non-crystalline InGaZnO4 formed by cooling at 270 kelvin per picosecond, O atom (bonded to 1 In and 2 Ga; 2.79 Å from the defect) at an O vacancy holding two H (charge +2; as one H on metal and a hydroxyl; the missing O was bonded to 2 Ga and 1 Zn; nearest metals Ga at 1.8 Å, Zn at 1.9 Å, Ga at 2.4 Å, In at 2.8 Å and Zn at 3.6 Å) by LAK on r²SCAN geometries (remark: such values missed their lab check; a learned potential made the glass; includes a lasting rearrangement of the glass) → ¹⁷O quadrupole coupling constant (C_Q) -3.65 MHz